First-principles data

the TaP(001)/TiW(100) [bcc (100)] interface was studied in r2SCAN+rVV10 (remark: the work of separation and contact potential missed their lab checks), where its ideal work of separation (W_sep) equals 5.32 J/m² and its Φ(film) − Φ(substrate) equals 0.67 eV.
AlB2-type VB2 (P6/mmm, #191) was studied in r2SCAN0, where its E_form equals -0.80 eV per atom. Experiment gives VB2 (P6/mmm) a formation enthalpy of -48.7 kcal/mol (298 K).
Within HSE06 with spin–orbit coupling, half-Heusler SnCoV is found to have an undoped Seebeck coefficient at 600 K in the density-of-states scattering model of -734 uV/K and an undoped Seebeck coefficient at 900 K in the density-of-states scattering model of -530 uV/K.
Within HSE06 with spin–orbit coupling, valence-band holes in MgCu2SiSe4 (I-42m, #121) is found to have a maximum power factor per unit relaxation time (PF/τ) for Seebeck magnitudes ≥ 100 μV/K at room temperature of 9.7 ×10¹⁰ W/(m K² s).
Within r²SCAN, CsKBiF6 (P-31c) is found to have a magnetic moment of 0.00 μB/atom.
Within r2SCAN+rVV10 with HSE06 band edges, rhombohedral BaTiO3(11-20)/SnS(100) (remark: this method missed its lab check) is found to have a conduction band lineup (film measured from the substrate) of -0.27 eV.
Within vdW-DF3-opt2, cubic Laves phase Cu2Mg is found to have a C33 of 133 GPa, a C44 of 45.6 GPa and a C66 of 45.6 GPa. As measured, Cu2Mg (Fd-3m) has a C44 of 42.3 GPa.
Rb6Si2O7 (P21/c, #14) (at a temperature of 300 K) was studied in r²SCAN, where its percentage contribution of four-phonon processes to the scattering of heat-carrying phonons equals 11 and its percentage of lattice thermal conductivity from wave-like tunnelling equals 34.
CrPtTe4 (P2/m, #10) was studied in r2SCAN+rVV10, where its EFG tensor eigenvalue Vzz for Pt equals -6.30 ×10²¹ V/m² and its (Vxx − Vyy)/Vzz at the Pt site equals 0.55.
A substitutional Ti impurity at the Al site in Al2Mg3Si3O12 (Ia-3d, #230) (in the growth environment that most promotes this defect) was studied in r2SCAN with HSE06 band edges, where its defect formation energy of the 0 charge state for EF at the valence band edge equals 0.95 eV.
Al3IrNi2Ti3 (P-62m, #189) was studied in r²SCAN, where its spin wave stiffness parameter Dsw equals 186 meV Å² and its A_exch equals 1.0 pJ/m.
Pbcn Mo2C(010) on Ima2 Ca2Ga2O5(010) was studied in r2SCAN+rVV10 with HSE06 band edges (remark: this method failed a lab check: a barrier's change between two metals on one substrate), where its Ec − EF at the interface equals 0.92 eV and its EF − Ev at the interface equals 3.08 eV.
Within r2SCAN+rVV10, PdBa4N (C2/m, #12) is found to have a DOS at EF of 0.46 per eV per atom and a bare linear specific-heat coefficient γb of 6.48 mJ/(mol K²).
Valence-band holes in Ga4HgAs4Se (R3m, #160) was studied in HSE06 with spin–orbit coupling, where its (S²σ/τ)_max at room temperature equals 4.2 ×10¹⁰ W/(m K² s), its (S²σ/τ)_max at T = 600 K equals 15 ×10¹⁰ W/(m K² s) and its (S²σ/τ)_max at T = 900 K equals 29 ×10¹⁰ W/(m K² s).
Within r2SCAN+U, PtNiBi2O6 (R3, #146) is found to have an rms vibrational amplitude of bismuth in the c direction at 298 K of 0.077 angstrom, a Bi RMS displacement ⊥ c at 298 K of 0.079 angstrom, an rms vibrational amplitude of nickel in the c direction at 298 K of 0.074 angstrom, a Ni RMS displacement ⊥ c at 298 K of 0.071 angstrom, an rms vibrational amplitude of platinum in the c direction at 298 K of 0.061 angstrom and a Pt RMS displacement ⊥ c at 298 K of 0.058 angstrom.
Valence-band holes in AlZr3C2 MAX phase (P63/mmc, #194) was studied in r2SCAN with spin–orbit coupling (remark: The undoped crystal's own electrons and holes change the coefficient by 10 μV/K or more up to 10²¹ per cm³ at 300 K, up to 10²¹ at 600 K and up to 10²¹ at 900 K, and the second set's often at heavier doping and lower temperature too. Those values hang on the overlap, and on giving electrons and holes the same relaxation time. r2SCAN can close a real gap. HSE06 gives these bands no gap), where its (S²σ/τ)_max at room temperature equals 1.6 ×10¹⁰ W/(m K² s), its (S²σ/τ)_max at T = 600 K equals 4.4 ×10¹⁰ W/(m K² s) and its (S²σ/τ)_max at T = 900 K equals 6.0 ×10¹⁰ W/(m K² s).
Within r2SCAN+rVV10, the 197Au nuclear gamma resonance (NGR) spectrum of C4H12AuN (P4/nmm, #129) is found to have a ΔEQ(Au) of -0.02 mm/s, an EFG tensor eigenvalue Vzz for Au of -0.23 ×10²¹ V/m² and a (Vxx − Vyy)/Vzz at the Au site of 0.00.
Within r2SCAN with spin–orbit coupling, Fe3CoB4 (Pm) is found to have a Co orbital moment for magnetization along [1 0 −0.03] of 0.002 Bohr magnetons.
Within r2SCAN+rVV10, CdIn4Sb4Se (R3m) is found to have a Cd root mean square displacement (1D RMSD) at 0 K of 0.049 angstrom, an In root mean square displacement (1D RMSD) at 0 K of 0.044 angstrom, a Sb root mean square displacement (1D RMSD) at 0 K of 0.042 angstrom and a Se root mean square displacement (1D RMSD) at 0 K of 0.047 angstrom.
The 193Ir nuclear gamma resonance (NGR) spectrum of Ir2TiSr6O12 (C2/m, #12) was studied in r²SCAN, where its ΔEQ(Ir) equals 2.26 mm/s, its EFG tensor eigenvalue Vzz for Ir equals 13.7 ×10²¹ V/m² and its (Vxx − Vyy)/Vzz at the Ir site equals 0.64.
Within r²SCAN, Au3Hf2 (I4/mmm, #139) is found to have an EFG tensor eigenvalue Vzz for Hf of -4.35 ×10²¹ V/m², a Hf quadrupolar coupling constant CQ (absolute value) of 354 MHz and a highest nuclear quadrupole resonance frequency of hafnium of 75.9 MHz.
FeKP2O7 (P21/c, #14) was studied in r2SCAN with spin–orbit coupling, where its MCA constant equals 0.033 MJ/m³ and its MCA energy equals 0.030 meV per magnetic atom.
Within r²SCAN, the 193Ir nuclear gamma resonance (NGR) spectrum of IrNiLaGe2 (P4/nmm, #129) is found to have a ΔEQ(Ir) of 0.96 mm/s, an EFG tensor eigenvalue Vzz for Ir of 6.21 ×10²¹ V/m² and a (Vxx − Vyy)/Vzz at the Ir site of 0.00.
Within r2SCAN+rVV10, the Ni3Sn4(100)/Cu2ZnGeS4(001) interface (remark: this method failed a lab check: work of separation) is found to have an ideal work of separation (W_sep) of 1.08 J/m².
Within r2SCAN+rVV10 with HSE06 band edges, F-43m SiGe(110) on I-42d CuGaSe2(110) (remark: not checked against measurements) is found to have a conduction band lineup (film measured from the substrate) of 0.30 eV.
Free carriers (electrons) in Sn2Sb2Te4S (P-3m1, #164) was studied in r2SCAN with spin–orbit coupling (remark: The undoped crystal's own electrons and holes change the coefficient by 10 μV/K or more up to 10¹⁸ per cm³ at 300 K, up to 10¹⁹ at 600 K and up to 10²⁰ at 900 K, and the second set's often at heavier doping and lower temperature too. Those values, of which some even have their sign reversed, hang on the gap, and on giving electrons and holes the same relaxation time. r2SCAN usually makes a gap too narrow. HSE06 gives these bands a gap of 0.11 eV), where its S (900 K, doping 1e+19 cm⁻³) equals -35 uV/K and its S (900 K, doping 1e+21 cm⁻³) equals -118 uV/K.
Within HSE06, Ni on Ta's site in amorphous Ta2O5 (mean over sites) (remark: this method missed its lab check; a learned potential made the glass; only 3 of 6 sites gave a value) is found to have a vertical trap level above the valence band edge for q = -4 → -3 of 3.33 eV and an EC − Et, vertical transition -4 → -3 of 1.61 eV.
A substitutional K impurity at the Ba site in Pd3CaBa2O6 (Fmmm, #69) (8h site at (0, 0.23, 0), under the most favorable growth conditions for the defect) was studied in r2SCAN with HSE06 band edges (remark: further charges may be stable), where its energy of defect formation with the Fermi level at the gap centre equals -0.32 eV.
The 197Au nuclear gamma resonance (NGR) spectrum of CrAuBaTe3 (P21/m, #11) was studied in r2SCAN+rVV10, where its ΔEQ(Au) equals 0.65 mm/s, its EFG tensor eigenvalue Vzz for Au equals 6.07 ×10²¹ V/m² and its (Vxx − Vyy)/Vzz at the Au site equals 0.21.
Within r²SCAN, La2AgAuGe2 (P-6m2) is found to have an EFG tensor eigenvalue Vzz for Au of 43.7 ×10²¹ V/m², a (Vxx − Vyy)/Vzz at the Au site of 0.00, an Au quadrupolar coupling constant CQ (absolute value) of 578 MHz and a highest nuclear quadrupole resonance frequency of gold of 289 MHz.
Within HSE06 with a spin-orbit shift, monolayer PtSeS stacked on monolayer BiOBr is found to have a calculated bandgap of the bottom layer of 3.008 eV and a calculated bandgap of the top layer of 2.111 eV.
Within r²SCAN, PuScNSe2 (P4/nmm, #129) is found to have an E_form of -1.78 eV per atom.